Task: estimate the hybrid DFT (HSE06) result for ZrTaAlC (space group P63mc).
Answer: DOS within ~0.4 eV of EF 0.261 states/eV per atom, G_VRH 123.3 GPa, E_VRH 298.2 GPa, stiffness matrix element C11 339.9 GPa, stiffness matrix element C12 83.63 GPa and stiffness matrix element C13 102.7 GPa